Computed values

monoclinic HfO2, F_O-F_i pair, charge +1, spin 1/2, on the O site with 3 Hf at a mean 2.08 Å, about C1 symmetry, nucleus: O with 3 Hf at 2.07 to 2.16 Å and 1 O at 2.22 Å, 2.22 Å from the atom with the most spin; DD-PBE0 on HSE06 geometries (remark: a lower, rearranged state exists); ¹⁷O A_iso -54.3 MHz; electron–nuclear dipolar coupling constant T for ¹⁷O (A∥ = A_iso + 2T) -36.7 MHz; ¹⁷O quadrupolar coupling constant C_Q -3.24 MHz; net unpaired spin inside the atomic Voronoi polyhedron 0.218 electrons
α-quartz SiO2 in P3221, N on O's site next to interstitial H, charge +1, spin 1/2, about C1 symmetry, nucleus: O with 2 Si at 1.59 to 1.63 Å, 2.64 Å from the atom with the most spin; r2SCAN on HSE06 geometries (remark: in a test radical the isotropic part was over 25% off the all-electron value); ¹⁷O A_iso -11.1 MHz; electron–nuclear dipolar coupling constant T for ¹⁷O (A∥ = A_iso + 2T) -7.97 MHz
ZrSiO4 in I41/amd, N on O's site, charge 0, spin 1/2, about Cs symmetry, nucleus: O with 1 Si at 1.62 Å and 2 Zr at 2.13 to 2.27 Å, 2.81 Å from the atom with the most spin, mean of 2 alike; r2SCAN on HSE06 geometries (remark: in a test radical the isotropic part was over 25% off the all-electron value); ¹⁷O A_iso -2.89 MHz; electron–nuclear dipolar coupling constant T for ¹⁷O (A∥ = A_iso + 2T) -3.17 MHz
sinoite (Si2N2O), F_O-V_N pair, charge -1, spin 1/2, about C1 symmetry, nucleus: O with 2 Si at 1.63 to 1.64 Å, 4.39 Å from the atom with the most spin; DD-PBE0 on HSE06 geometries; ¹⁷O A_iso -20.1 MHz; electron–nuclear dipolar coupling constant T for ¹⁷O (A∥ = A_iso + 2T) -1.16 MHz; ¹⁷O quadrupolar coupling constant C_Q -5.71 MHz; net unpaired spin inside the atomic Voronoi polyhedron 0.009 electrons
tetragonal SrTiO3, V_Sr-H_i pair, charge 0, spin 1/2, about C1 symmetry, nucleus: O with 2 Ti at 2.06 to 2.09 Å and 2 Sr at 2.69 to 2.78 Å, with the most spin; PBEsol on HSE06 geometries (remark: this charge is never the stable one; some of the distortion may be the host's own); ¹⁷O A_iso -17.4 MHz; electron–nuclear dipolar coupling constant T for ¹⁷O (A∥ = A_iso + 2T) -69.2 MHz; ¹⁷O quadrupolar coupling constant C_Q -6.99 MHz; net unpaired spin inside the atomic Voronoi polyhedron 0.479 electrons
β-Ga2O3 in C2/m, C on O's site next to interstitial H, charge 0, spin 1/2, on the O site with 3 Ga at a mean 1.91 Å, about Cs symmetry, nucleus: O with 3 Ga at 1.84 to 1.94 Å, 3.0 Å from the atom with the most spin, mean of 2 alike; PBEsol on HSE06 geometries (remark: this charge is never the stable one); ¹⁷O A_iso -6.39 MHz; electron–nuclear dipolar coupling constant T for ¹⁷O (A∥ = A_iso + 2T) -3.08 MHz; ¹⁷O quadrupolar coupling constant C_Q 6.64 MHz; net unpaired spin inside the atomic Voronoi polyhedron 0.018 electrons
corundum (Al2O3), N_O-N_O pair, charge +2, spin 1, about C1 symmetry, nucleus: O with 4 Al at 1.85 to 2.01 Å, 3.24 Å from the atom with the most spin; PBEsol on HSE06 geometries; ¹⁷O A_iso -5.17 MHz; electron–nuclear dipolar coupling constant T for ¹⁷O (A∥ = A_iso + 2T) -3.14 MHz; ¹⁷O quadrupolar coupling constant C_Q 2.01 MHz; net unpaired spin inside the atomic Voronoi polyhedron 0.036 electrons
InGaZnO4 in No. 10, Au_Ga, Ga and Zn ordered in rows, charge +1, spin 1/2, about Cs symmetry, nucleus: O with 2 Zn at 2.00 Å, 1 Ga at 2.10 Å and 1 Au at 2.24 Å, with the most spin; PBEsol on HSE06 geometries; ¹⁷O A_iso -35.8 MHz; electron–nuclear dipolar coupling constant T for ¹⁷O (A∥ = A_iso + 2T) -61.7 MHz; ¹⁷O quadrupolar coupling constant C_Q -7.63 MHz; net unpaired spin inside the atomic Voronoi polyhedron 0.392 electrons